triclinic C26H26S2 (P-1, #2) by r2SCAN+rVV10 shifted to the HSE06 gap -> refractive index n at 42° from [100] (λ = 589 nm) 1.63, refractive index at 589 nm at 45° to the c axis 2.02, refractive index n at 48° from [100] (λ = 589 nm) 2.38
trigonal InHgKF6 (P-31c, #163) by r2SCAN shifted to the HSE06 gap -> ordinary refractive index at 589 nm 1.50, refractive index at 589 nm for light polarized along c 1.46
tetragonal NaCa2Al4(CO3)4(OH)8Cl (P4/nmm, #129) by r2SCAN+rVV10 shifted to the HSE06 gap -> ordinary refractive index at 589 nm 1.58, refractive index at 589 nm for light polarized along c 1.62 [expt.: refractive index = 1.573 (tunisite, at 589 nm, in the basal plane), refractive index = 1.599 (tunisite, at 589 nm, along c)]
monoclinic CrGa2Cl8 (C2/m, #12) by r2SCAN+U+rVV10 shifted to the HSE06 gap -> index of refraction along b at a wavelength of 589 nm 1.70, refractive index n at 43° from [100] (λ = 589 nm) 1.74, refractive index at 589 nm at 42° to the c axis 1.77
triclinic SmNaCl4 (P-1, #2) by r2SCAN+rVV10 shifted to the HSE06 gap -> real part of the refractive index at 589 nm with the electric field 23° off the b axis 1.78, refractive index n at 39° from [100] (λ = 589 nm) 1.80, refractive index at 589 nm at 25° to the c axis 1.82
hexagonal Mo2Te3Se (P-6m2, #187) by r2SCAN+rVV10 shifted to the HSE06 gap -> ordinary refractive index at 589 nm 5.51, refractive index at 589 nm for light polarized along c 4.09
monoclinic NbPuO4 (C2/c, #15) by r2SCAN shifted to the HSE06 gap -> index of refraction along b at a wavelength of 589 nm 2.28, refractive index at 589 nm at 63° to the c axis 2.31, refractive index n at 22° from [100] (λ = 589 nm) 2.45
orthorhombic ZnRb2Si2O6 (C2221, #20) by r2SCAN shifted to the HSE06 gap -> refractive index n along [100] at λ = 589 nm 1.61, index of refraction along b at a wavelength of 589 nm 1.62, refractive index at 589 nm for light polarized along c 1.61
Cs2Hf2O5 (C2/m) by r2SCAN shifted to the HSE06 gap -> index of refraction along b at a wavelength of 589 nm 1.78, principal refractive index at 589 nm (axis close to the bc-plane normal) 1.80, refractive index at 589 nm at 3° to the c axis 1.89
tetragonal AgTl2AsCl6 (I4/m, #87) by r2SCAN+rVV10 shifted to the HSE06 gap -> ordinary refractive index at 589 nm 2.43, refractive index at 589 nm for light polarized along c 2.49
trigonal ScZnAgF6 (P-31c, #163) by r2SCAN shifted to the HSE06 gap -> ordinary refractive index at 589 nm 1.54, refractive index at 589 nm for light polarized along c 1.52
C4H6N2O6 (P-1) by r2SCAN+rVV10 shifted to the HSE06 gap -> real part of the refractive index at 589 nm with the electric field 63° off the b axis 1.49, refractive index at 589 nm at 37° to the c axis 1.73, refractive index n at 29° from [100] (λ = 589 nm) 1.80